Q: What does PET-MAD-S 1.6 (machine-learned potential) give for Ag2ZnGa2S5 in Cm (-1.5% biaxial strain in the (001) plane)?
A: The volume is 20.8 Å³ per atom.

Q: What does HSE06 give for InAl3STe5 in Cm (at 4.5 GPa) (remark: doubtful)?
A: The electron effective mass is 0.24 electron masses.

Task: estimate the r2SCAN result for VPd3 in Pm-3m (+3% uniaxial strain along [001]) (remark: doubtful: the cells may be in different spin or electronic states, so their differences needn't come from the stated change).
Answer: density of states within about 0.2 eV of the Fermi level 1.088 states/eV per atom, mean Fermi velocity 2.413 10⁵ m/s, spin polarisation near the Fermi level 75.84 %, largest spin moment on one atom 1.684 μB, energy relative to the unstrained cell 3.790 meV/atom and uniaxial stress, positive in tension 4.747 GPa

Task: estimate the PBEsol result for MnFe5Ga6 in Immm (remark: not the ground state).
Answer: density of states within about 0.4 eV of the Fermi level 0.939 states/eV per atom, spin polarisation near the Fermi level -62.60 % and largest spin moment on one atom 2.454 μB

Task: estimate the HSE06 result for MnPt₂Al in Cmmm (ε_biax = +1% in the (010) plane) (remark: not the ground state).
Answer: calculated band gap 0.00 eV

Q: What does M06-2X give for Ga₄Al₂AsSb₅ in C2 (ε_biax = +1% in the (001) plane)?
A: The calculated smallest direct gap is 3.337 eV.

Task: estimate the HSE06 result for VAu₄ in C2/m (sheared by +3.6% between the [010] and [100] axes).
Answer: magnetic moment 0.00 μB per atom
Experimentally, unstrained VAu4 (I4/m) has a saturation moment per atom of 0.2 μB (approximate, one of several experimental values).

Task: estimate the M08-SO result for Cu₂Ga₂STe₃ in Pc (P1-ordered, unlike-pair fraction 42%).
Answer: calculated band gap 3.05 eV

Q: What does optPBE-vdW give for Na₂PtS₂ in Immm (under uniaxial strain of -1.6% in the [010] direction)?
A: The volume is 20.1 Å³ per atom.

Task: estimate the SevenNet-l3i5 (machine-learned potential) result for TiNbPt₁₀ in C2/m.
Answer: formation energy -0.59 eV per atom

Task: estimate the PBEsol result for ThCr₂Ge₂ in I4/mmm (external pressure of 5 GPa).
Answer: magnetic moment 0.00 μB per atom

Q: What does PET-MAD-S 1.6 (machine-learned potential) give for Pb3Sn2HgTe6 in C2/m?
A: The shear modulus (Hill average) is 17.55 GPa, the Young's modulus (Hill average) is 45.80 GPa, the Poisson's ratio (Hill average) is 0.305, the longitudinal speed of sound in a polycrystal is 2.867 km/s, the transverse speed of sound in a polycrystal is 1.518 km/s and the elastic Debye temperature is 157.2 K.